Computed values

ZrTi₃N₄ (#65) by r2SCAN → compression modulus 282 GPa